Compound & System & Functional & Remark & Energy cost of removing a neutral fluorine atom with all atomic positions fixed [eV] \\
\hline
p(2×2)-reconstructed Si(100) slab (initially adsorbate-free, tilted dimers) with F added at a surface density of 5.1 nm⁻² & recoil ejection of F from the surface, F recoil perpendicular to and away from the surface, outermost site, 1 F–Si surface bond, cell area 1.18 nm², 0 K & r²SCAN & this method missed its lab check on differences between elements' cohesive energies & 5.72 \\